[PET-MAD-S 1.6 (machine-learned potential)] InBN2 in P-4m2, tetragonal: compression modulus = 221 GPa
[PBEsol] V5Pt3 in P-4m2, tetragonal: compression modulus = 247 GPa
[PBEsol] TiNbCAs in P6_3mc, hexagonal: compression modulus = 205 GPa
[PBEsol] Ti2InAl in P4/mmm, tetragonal: compression modulus = 114 GPa
[PBEsol] Sr6PbO8 in Fm-3m, cubic: compression modulus = 87 GPa
[PBEsol] cotunnite-type PbBr2 in Pnma, at 2 GPa: compression modulus = 38 GPa
[PET-MAD-S 1.6 (machine-learned potential)] InPbI2Br in Cm: compression modulus = 9 GPa
[HSE06] BaPtCd3 in I4mm: compression modulus = 46 GPa